At the r2SCAN on HSE06 geometries level, Mg on Al's site next to Ti on Al's site in wurtzite AlN (space group P63mc) (charge -1, spin 1/2, about Cs symmetry, nucleus: Ti with 4 N at 1.90 to 2.09 Å, part of the defect and with the most spin) (remark: not checked against measurements) shows a ⁴⁷Ti QCC of 26.5 MHz.
At the HSE06 level, a nearest-neighbor Sc_{Si}–Ti_{Si} pair in 4H-silicon carbide (space group P6_3mc) (4H polytype, charge 0, spin 1/2, on the quasi-cubic site of Si and the quasi-cubic site of Si, about C1 symmetry, nucleus: Ti with 4 C at 1.93 to 2.02 Å, part of the defect, 5.13 Å from the atom with the most spin) (remark: not checked against measurements) shows a ⁴⁷Ti QCC of -17.5 MHz and a quadrupolar asymmetry parameter ηQ of 0.67.
According to DD-PBE0 on HSE06 geometries, a Va_{O} center in rutile titania (space group P4_2/mnm) (charge 0, spin 1, about C1 symmetry, nucleus: Ti with 6 O at 1.98 to 2.05 Å, 7.52 Å from the atom with the most spin) (remark: not checked against measurements) has a ⁴⁷Ti QCC of 25.8 MHz.
At the HSE06 level, Ti on Hf's site next to interstitial H in HfO2 (space group Pca21) (charge +2, spin 1/2, about C1 symmetry, nucleus: Ti with 7 O at 1.89 to 2.43 Å and 1 H at 2.33 Å, part of the defect, 2.07 Å from the atom with the most spin) (remark: not checked against measurements; the electron may be partly the host's own) shows a ⁴⁷Ti QCC of 39.4 MHz and a quadrupolar asymmetry parameter ηQ of 0.28.